| compound | space group | system | functional | remark | result |
|---|---|---|---|---|---|
| MnNi$_7$ | Fm-3m | - | DFT-r2SCAN | - | G 104 GPa; Young's modulus E 266 GPa |
| Li$_2$MgGa | F-43m | - | DFT-r2SCAN | - | cell volume per atom 17.1 Å³ per atom |
| Y3NTe3 | P21/c | - | r²SCAN's bands fitted to HSE06's (with spin-orbit coupling) | - | band gap used in the calculation (HSE06 with spin-orbit coupling) 1.60 eV |
| TlSb2I3 | C2/m | - | DFT-HSE06 | - | calculated minimum direct energy gap 0.78 eV |
| HfGeS4 | Pnma | - | HSEsol | - | static dielectric constant 12.0 |
| CuHg$_2$GaSe$_4$ | I-42m | temperature: 300 | Boltzmann equation in r²SCAN | - | mean fractional phonon linewidth at T = 300 K from r²SCAN Boltzmann transport calculations 5.30 %; ratio of coherence conductivity κ$_c$ to total lattice thermal conductivity κ$_L$ at 300 K (BTE with the r2SCAN functional) 10.00 % |
| SrAl2GeO6 | P21/c | (110) surface | DFT-r2SCAN | - | surface energy σ 0.91 J/m² |
| CaCd$_3$O$_4$ | Pm-3m | - | DFT-HSE06 | - | calculated minimum direct energy gap 2.49 eV |
| GeSb$_2$PTeI$_3$ | R3m | - | DFT-HSE06 | without spin-orbit coupling | calculated VBM–CBM gap 0.60 eV |
| K3NiH4Br | P4/nmm | temperature: 300 | Boltzmann equation in PET-MAD, on a structure that the potential relaxed and DFT didn't | - | off-diagonal share of the lattice thermal conductivity at 300 K in an MLIP-based BTE calculation 16.00 %; proportion of heat-carrying phonon scattering due to 4-phonon interactions at 300 K (Peierls-Boltzmann equation, machine-learning force field) 16.0 %; phonon MFP at 50% of cumulative κ$_L$ at 300 K from the Boltzmann transport equation with an MLIP 10.9 nm; κ$_{lat}$ (a axis, 300 K, MLIP-BTE) 1.44 W/m-K; lattice contribution to the thermal conductivity along b at 300 K (Boltzmann transport, ML interatomic potential) 1.44 W/m-K; lattice thermal conductivity κ$_L$ in the c direction at 300 K from the phonon BTE with a machine learning interatomic potential 0.95 W/m-K |
| Ni$_3$GaTe$_2$ | P6$_3$/mmc | - | DFT-r2SCAN | - | bulk resistivity at room temperature 20.2 μΩ-cm |
| Laves phase Mg$_2$Ir$_3$Si (10-11) | - | - | DFT-r2SCAN | - | workfunction 3.96 eV |